Calculated properties

compound & symmetry & functional & closest Ce–S contact distance [Å] & closest Ac–S contact distance [Å] & closest Rb–S contact distance [Å] \\
\hline
Ac$_3$CeRb$_4$S$_8$ & R-3m, no. 166 & r2SCAN+rVV10 & 2.91 & 2.99 & 3.37 \\